Calculated properties

When hexagonal Ag$_2$CuSn$_3$ in P6$_3$/mmc is calculated with r2SCAN, the enthalpy of formation is 0.07 eV atom⁻¹.
When monoclinic W$_4$S$_5$Se$_3$ in Pm (Pm ordering, 46% unlike pairs) is calculated with PBE+D3(BJ), the enthalpy of formation is -0.81 eV atom⁻¹.
We ran MACE-MPA-0 (machine-learned potential) on Hf3Ta3Al2C4 in P3m1 and found that its enthalpy of formation is -0.71 eV atom⁻¹.
We ran r2SCAN on SnWO5 in I4mm (remark: doubtful: it includes the strain energy of another functional's geometry) and found that its enthalpy of formation is -1.86 eV atom⁻¹.
When Hf5NbN6 in P2/m is calculated with PET-OMat-S (machine-learned potential), the enthalpy of formation is -1.68 eV atom⁻¹.
When hexagonal Eu$_2$RuGe$_3$ in P6$_3$/mmc is calculated with PBE+U, the enthalpy of formation is -0.41 eV atom⁻¹.
We ran PBEsol on NbTaSi2 in P4/mmm and found that its enthalpy of formation is -0.17 eV atom⁻¹.
Experimentally, PdTe2 (P-3m1) has a formation enthalpy of -75.75 kJ/mol (298.15 K, solution calorimetry). We ran vdW-DF-cx on PdTe2 in Pa-3 (remark: doubtful: it includes the strain energy of another functional's geometry) and found that its enthalpy of formation is -0.25 eV atom⁻¹.